According to r2SCAN molecular dynamics, the recoil ejection of OH from the surface of hydroxylated monoclinic HfO2(-111), with 2.3 terminal OH, 2.3 bridging OH and 2.3 H2O per nm² (entire OH fragment knocked perpendicularly away from the surface, initially held by 1 O–Hf bond with its O atom 0.56 Å lower than the highest atom, lateral cell area 1.31 nm², 0 K) (remark: not checked against measurements) has an estimated outward translational kinetic energy of emitted OH far from the surface, given a recoil of 8.752 eV of 1.16 eV.